Computed values

| formula | space group | method | Bader volume averaged over Mn sites [Å³] | Bader volume averaged over Co sites [Å³] | Bader volume averaged over Ge sites [Å³] | Bader volume averaged over Si sites [Å³] |
|---|---|---|---|---|---|---|
| Mn4Co4GeSi3 | Pm, monoclinic | r2SCAN | 10.8 | 12.6 | 14.8 | 12.8 |